With HSE06+D3, we obtain for MgMoF8 [#147] an average volume per atom of 13 Å³/atom. With PBEsol, we obtain for La2Be2GeSi [#186] an average volume per atom of 20 Å³/atom. With r2SCAN+rVV10, we obtain for PbMgCd4O2(OH)6F4 [#6] an average volume per atom of 11 Å³/atom. With r2SCAN+rVV10, we obtain for InWO3 [#2] an average volume per atom of 13 Å³/atom. Calculations on Mg4InPSe4 [#156] with r2SCAN+rVV10 yield an average volume per atom of 21 Å³/atom. With r2SCAN, we obtain for Al2TaO5 [#14] an average volume per atom of 9 Å³/atom. With r2SCAN, we obtain for ZnScNb2N5 [Cmcm] an average volume per atom of 11 Å³/atom. Calculations on Sn3NbTe5 [#63] with r2SCAN+rVV10 yield an average volume per atom of 31 Å³/atom.